DFT results

CsMnO2 [I-42d]
functional: r2SCAN+U
highest magnetic moment on any atom: 3.38 μB
spontaneous magnetization: 0.62 T
abs((N_↑ − N_↓)/(N_↑ + N_↓)) at E$_F$: 100 %
energy advantage of parallel spin alignment over the best alternative arrangement: 74 meV per magnetic atom

SnBaGe [#14]
functional: DFT (r2SCAN)
computed E$_{gap}$: 0.39 eV

V$_2$ZnMg$_2$O$_8$ [#4]
functional: hybrid DFT (HSE06)
computed E$_{gap}$: 5.25 eV

ReTi$_2$C$_3$ [#194]
functional: DFT (r2SCAN)
mass per unit volume: 8.81 g/cm3
energy relative to competing phases: 97 meV atom⁻¹
cohesive energy of the solid: 7.20 eV/atom
electronic density of states at the Fermi level N(E$_F$): 0.36 per eV per atom

ZnCd$_2$MgAs$_4$ [#4]
functional: hybrid DFT (HSE06)
computed minimum vertical gap between the valence and conduction bands: 1.16 eV

Nb3MnFe4Sb4 [P-43m]
functional: DFT (r2SCAN)
computed E$_{gap}$: 0.57 eV

Na$_2$SbAsSe$_4$ [#1]
functional: DFT (r2SCAN)
r2SCAN-calculated ε$_{inf}$: 7.65

Be$_5$ZnMg$_6$Si$_6$O$_{24}$ [#1]
functional: PBEsol, at 300 K with vibrations
PBEsol volume at 300 K including vibrational effects: 10.90 A^3/atom

FeSn2 [I4/mcm]
functional: DFT (r2SCAN)
compression modulus: 82 GPa

ordered Sn$_{0.375}$Ge$_{0.5}$Si$_{0.125}$ [#215]
functional: r2SCAN+rVV10
G-modulus: 41 GPa
elastic modulus (E): 101 GPa

Nb5As4 [I4/m]
functional: r2SCAN with the coupling to phonons
electronic heat capacity coefficient calculated with r2SCAN, after any correction for spin-orbit interaction: 9.27 mJ/(mol K²)

NiFeHf$_2$As$_2$ [#122]
functional: r2SCAN with the gap of HSE06, with independent particles
extinction coefficient κ of the film at a wavelength of 365 nm: 2.48
film refractive index at 365 nm: 4.05